Simulation summary

Th3InN (Pm-3m)
functional: r²SCAN
bulk modulus: 99 GPa

ReCoB (Pnma)
functional: r²SCAN
bulk modulus: 374 GPa